Computed values

CsBa2Nb3O10 [P4/mmm]
functional: the Wannier-Mott model (on r2SCAN's masses and permittivity)
Wannier-Mott exciton radius: 5.9 Å
excitonic binding energy E$_B$ from the Mott–Wannier model: 0.278 eV

Zr2Se3 [Immm]
functional: r2SCAN+D4
calculated E$_{gap}$: 0.0 eV

La2InAlH12 [R-3], temperature: 300, bands: hse06, carriers: holes, doping: 19
functional: perturbation theory (r2SCAN)
electronic dielectric constant supplied to AMSET: 6.3

SrPd$_3$Sb (strontium palladium antimonide) [P4mm, tetragonal]
functional: r2SCAN
magnetic moment per atom: 0.0 μB/atom